Simulation summary

## zinc-blende SiC(110) surface, SiC termination above SiC, from the bulk band edges
r2SCAN results
VBM depth below vacuum: 6.20 eV
experiment: SiC (cubic, F-43m): ionisation energy 7 eV (photoemission threshold)

## strontium zinc nitride Sr$_{2}$ZnN$_{2}$ in I4/mmm, No. 139, Zn-on-N antisite defect
r²SCAN with HSE06 band edges results
emission linewidth at 300 K for hole capture by the 0 charge state: 0.36 eV

## AuLa$_{3}$SiS$_{7}$(11$\bar{2}$0) surface in P6$_{3}$, No. 173, half a plane of Au$_{2}$Si$_{2}$S$_{2}$ termination above S, from the bulk band edges
r2SCAN results
electron affinity (EA): 3.88 eV

## ZrSnSe4 in Imm2
r²SCAN+rVV10 results
energy of exfoliation: 18.7 meV Å⁻²
per-atom exfoliation energy: 66 meV/atom
exfoliation energy for a more favorable stacking order: 23.0 meV Å⁻²
work function difference ΔΦ between the two faces of the monolayer: 0.53 eV

## beta-Mo$_{2}$ZrO$_{8}$
r2SCAN results
shortest Mo–O distance: 1.68 angstrom
shortest Zr–O distance: 2.13 angstrom

## Y-Mg-Ni compound YMg$_{2}$Ni$_{9}$ in R$\bar{3}$m, No. 166, (0001) slab, Mg termination above 3 Ni
r2SCAN results
WF: 3.30 eV

## magnesium gallium tin nitride MgGa$_{2}$SnN$_{4}$ in I$\bar{4}$2m, No. 121, Mg diffusing interstitially, ion charge: 2, path: the easiest that leads in all three directions
r²SCAN on a learned potential's paths results
activation energy for migration in all three dimensions: 2.19 eV

## ordered GaSb$_{0.25}$As$_{0.75}$(210) surface in P$\bar{4}$3m, No. 215, half a plane of SbAs termination above Ga, from the bulk band edges
HSE06 results
electron affinity (EA): 4.29 eV

## Gd2B4O9 in P-1, (010) surface, ending in O over Gd, from the bulk band edges
HSE06 results
VBM depth below vacuum: 7.02 eV

## cubic Ag$_{3}$PO$_{4}$, Ag vacancy ($\mathrm{V_{Ag}}$) diffusion, ion charge: 1, path: the easiest that leads in all three directions
r²SCAN on a learned potential's paths results
activation energy for migration in all three dimensions: 0.31 eV

## Fe-Pt compound Fe$_{2}$Pt$_{3}$ in Fdd2, No. 43, (101) slab, Pt termination above FePt and, on the other side, FePt termination above FePt and Pt
r2SCAN results
average surface energy: 1.85 J m⁻²
average isotropic surface stress (positive = tensile): 3.0 N/m

## Sr$_{2}$Sc$_{2}$B$_{4}$O$_{11}$ in P$\bar{1}$, No. 2, B-site vacancy, site 2i at 0.15 0.84 0.9
r²SCAN with HSE06 band edges results
number of unpaired electrons (q = +2): 1
number of unpaired electrons (q = +1): 2
number of unpaired electrons (q = 0): 1
number of unpaired electrons (q = -1): 0.00
number of unpaired electrons (q = -3): 0.00

## CaGa2As2 in R-3m, Sn on As's site, in the growth that favours it most
r²SCAN with HSE06 band edges results
E$_{form}$ at the VBM (q = 0): 0.44 eV
E$_{form}$ at the VBM (q = -1): 0.45 eV

## aluminum nitride AlN, Ge–N complex ($\mathrm{Ge_{Al}}$–$\mathrm{N_{i}}$)
PBE0 results
(2+/+) double donor level above the valence band: 1.72 eV
(+/0) donor level above the valence band: 2.29 eV
(0/2-) transition level above the valence band: 4.91 eV

## Ge$_{3}$Sb$_{2}$O$_{9}$ in P6$_{3}$/m, No. 176, substitutional Sn impurity at the Sb site
HSE06 results
(+/0) donor level above the valence band: 1.01 eV
(+/0) donor level below the conduction band: 3.47 eV
(0/-) acceptor level above the valence band: 1.75 eV
(0/-) acceptor level below the conduction band: 2.72 eV

## YNiSb$_{1-x}$Bi$_{x}$ (x = 0.257) in F$\bar{4}$3m, No. 216, random substitutional alloy
r2SCAN results
mean separation between nearest-neighbor nickel and antimony atoms: 2.74 angstrom
mean separation between nearest-neighbor nickel and bismuth atoms: 2.80 angstrom